First-principles data

At the r2SCAN with a full core hole level, an O atom (neighbours Zn at 1.89 Å (which has 4 O), In at 2.04 Å (6 O), In at 2.04 Å (5 O)) in amorphous phase of InGaZnO4 (3 K/ps quench) (sample 1, generated by quenching, no defect introduced, smeared by 1 eV, energy axis anchored to the peak position measured for ZnO) (remark: not checked against measurements; a learned potential made the glass) shows a peak cross-section of the O K-edge absorption (1st of 4 peaks) of 0.80 Mb, a peak cross-section of the O K-edge absorption (2nd of 4 peaks) of 0.86 Mb, a peak cross-section of the O K-edge absorption (3rd of 4 peaks) of 0.74 Mb and a peak cross-section of the O K-edge absorption (4th of 4 peaks) of 0.35 Mb.